Simulation summary

r2SCAN predicts that Y<sub>2</sub>MgAg<sub>5</sub> (I4/mmm, no. 139) has an ε<sub>2</sub> at 3 eV excluding the intraband (Drude) term of 9.9 and an ε<sub>2</sub> at 5 eV excluding the intraband (Drude) term of 4.8.
r2SCAN predicts that ScMgPdCu (F-43m, no. 216) has an ε<sub>2</sub> at 0.5 eV excluding the intraband (Drude) term of 113, an ε<sub>2</sub> at 0.75 eV excluding the intraband (Drude) term of 26, an ε<sub>2</sub> at 1 eV excluding the intraband (Drude) term of 9.7, an ε<sub>2</sub> at 1.25 eV excluding the intraband (Drude) term of 5.5, an ε<sub>2</sub> at 1.5 eV excluding the intraband (Drude) term of 4.0 and an ε<sub>2</sub> at 2 eV excluding the intraband (Drude) term of 3.6.
r2SCAN gives BaIrIn<sub>3</sub> (I4mm, no. 107) an ε<sub>2</sub> at 0.5 eV excluding the intraband (Drude) term of 59, an ε<sub>2</sub> at 0.75 eV excluding the intraband (Drude) term of 37, an ε<sub>2</sub> at 1 eV excluding the intraband (Drude) term of 37, an ε<sub>2</sub> at 1.25 eV excluding the intraband (Drude) term of 29, an ε<sub>2</sub> at 1.5 eV excluding the intraband (Drude) term of 20 and an ε<sub>2</sub> at 2 eV excluding the intraband (Drude) term of 10.
r2SCAN gives Sc2Ni5AlB2 (P4/mbm) an ε<sub>2</sub> at 0.5 eV excluding the intraband (Drude) term of 79, an ε<sub>2</sub> at 0.75 eV excluding the intraband (Drude) term of 36, an ε<sub>2</sub> at 1 eV excluding the intraband (Drude) term of 24, an ε<sub>2</sub> at 1.25 eV excluding the intraband (Drude) term of 16, an ε<sub>2</sub> at 1.5 eV excluding the intraband (Drude) term of 14 and an ε<sub>2</sub> at 2 eV excluding the intraband (Drude) term of 11.